DFT results

According to r2SCAN+rVV10, a surface Ta atom (bonded to 5 N, and to Cl of the adsorbate; 0.6 Å below the adsorbate-free surface's top heavy atom) beside reacted ClF3 (split into Cl (on Ta) and 3 × F (on Ta)) on distorted, bare (100) slab of cubic TaN (surface concentration Γ = 0.65 nm⁻²) (remark: the thin slab distorts; the surface is metastable, as it has a lower form; other products may be lower) has a smallest bond length d(Ta–N) of 2.12 angstrom, a longest Ta–N bond of 2.27 angstrom and a Ta(surface)-Cl(adsorbate) bond distance of 2.38 angstrom.